First-principles data

- gaseous (3-dimethylaminopropyl)dimethylindium (InMe2(dmp)), N atom (bonded to 3 C and In), in the isolated-molecule limit: r²SCAN+rVV10 minimum N–C bond length 1.46 Å, maximum N–C bond length 1.48 Å, d(N–In) 2.41 Å